Q: What does r²SCAN give for RhPd3Sn4 (Pm, no. 6)?
A: The density of states at the Fermi level with spin-orbit coupling is 0.25 per eV per atom.